## (100) FeHgO surface (No. 12), 4.3 Å film
MGGAC results
remark: doubtful: so small a gap may close between the k-points
calculated band gap E_g: 0.05 eV

## (101) Li₆S₂Se surface (No. 139), 11.9 Å film
LDA results
E_vac − E_VBM: 5.24 eV

## (110) CaZnAs surface (No. 12), 11.6 Å film
PBEsol results
E_vac − E_VBM: 3.22 eV

## LaPtGa3 (I4mm)
rev-vdW-DF2 results
DOS within ~0.2 eV of E_F: 0.445 states/eV per atom

## Hf3Co2Ga4 (P3), neutral Hf-on-Ga antisite (12-fold site), 27-atom cell, from the pure elements
LDA results
remark: doubtful: it includes the strain energy of another functional's geometry
energy of formation: 0.74 eV

## (112̄0) Sc₄PtAu₂Zn surface (No. 166), 9.4 Å film
PBEsol results
calculated band gap E_g: 0.00 eV

## SmOF (Pnma), (001) surface, 6.8 Å film
r2SCAN results
remark: doubtful: the cell isn't fully relaxed
E_vac − E_VBM: 5.42 eV

## SnZnSeTe (No. 8), point defect V_Zn (q = 0), 36-atom cell
r2SCANh results
calculated max. energy gap near E_F: 1.127 eV
calculated HOMO-LUMO gap: 1.127 eV

## RbNaTeBr₆ (No. 149)
PBEsol results
remark: doubtful
directionally averaged hole effective mass (harmonic mean): 5.534 m₀

## Nb₃V₂N₅ (No. 187), point defect Vac_V (q = 0), 40-atom cell
mBEEF results
DOS within ~0.4 eV of E_F: 0.279 states/eV per atom
spin polarization near E_F: 29.02 %
total spin magnetic moment of the cell: 1.67 Bohr magnetons
largest local magnetic moment (spin contribution): 0.686 Bohr magnetons

## Nb₂PtPd₉ (No. 123), point defect V_Pd (q = 0) (site 3 of 4), 24-atom cell, from the pure elements
PET-MAD-S 1.6 (machine-learned potential) results
energy of formation: 2.07 eV

## manganese aluminum (No. 221), point defect W_Al, 25% W
r2SCAN+SOC results
largest magnitude of the atomic orbital moment μ_L: 0.028 Bohr magnetons

## (112̄0) ordered Sc₀.₄In₀.₆N surface (No. 160), 5.2 Å film
HISS results
calculated band gap E_g: 2.06 eV

## InNbO4 (P2/c), Ag substituting for In, 12.5% Ag
DD-RSH-CAM results
remark: doubtful: the cells may differ in a second way, such as a distortion that only some of them made, so their differences needn't come from the stated change
calculated max. energy gap near E_F: 3.032 eV
calculated HOMO-LUMO gap: 3.032 eV

## (001) Ti₃TaMo₈ surface (No. 71), 14.3 Å film
HSE06 results
E_vac − E_F: 4.06 eV

## NiCuTe (No. 129)
HSE03 results
DOS within ~0.2 eV of E_F: 0.354 states/eV per atom